Computed values

Crystal & Symmetry & Case & Functional & Volume [Å³ per atom] \\
\hline
Hf5S2Se8 & P-3m1 & +3% biaxial strain in the (0001) plane & PET-OMat-S+D3(BJ) (machine-learned potential) & 25 \\
Hf2TiNbN4 & P2/m & - & PET-MAD-S 1.6 (machine-learned potential) & 11 \\